First-principles data

| formula | system | method | remark | Arrhenius E_des for intact molecular desorption at 250 °C [eV] | log10 of the rate coefficient for molecular desorption in s⁻¹ at 150 °C | log10 of the rate coefficient for molecular desorption in s⁻¹ at 250 °C | log10 of the rate coefficient for molecular desorption in s⁻¹ at 350 °C | log10 of the rate coefficient for molecular desorption in s⁻¹ at 450 °C |
|---|---|---|---|---|---|---|---|---|
| m-HfO2(-111) with surface hydroxyls present as bridging OH (2.3 nm⁻²) and terminal OH (2.3 nm⁻²) | MoF6 adsorbed, 1.31 nm² cell | transition-state theory on rev-vdW-DF2//r2SCAN+rVV10 | not checked against measurements; includes a rearrangement of the surface; the adsorbed molecule has a nearly broken bond; the reference surface relaxed to a lower form | 1.91 | -4.0 | 0.4 | 3.3 | 5.4 |